Task: estimate the GGA-PBEsol result for a neutral Cu-on-Rh antisite in RhPdCuAl [F-43m] (32-atom cell).
Answer: mean density of states in a window of roughly ±0.4 eV centred on EF 0.285 states/eV per atom

Q: What does GGA-PBEsol give for a (010) slab of Mo8W3Nb [Cmmm] (9.4 Å film)?
A: The specific surface energy is 3.77 J m-2.